First-principles data

Crystal & Case & Method & Remark & Quadrupole coupling C_Q of ¹⁷O [MHz] \\
\hline
amorphous InGaZnO$_4$ generated with a cooling rate of 3 K/ps & O atom (bonded to 1 In, 1 Ga and 2 Zn; 3.73 Å from the defect) at an O vacancy (charge 0; the missing O was bonded to 1 In, 1 Ga and 2 Zn; nearest metals Ga at 1.6 Å, Zn at 1.9 Å, Zn at 2.5 Å, In at 2.5 Å and Ga at 3.5 Å) & HSE06 on r²SCAN geometries & such values missed their lab check; a learned potential made the glass & 2.40 \\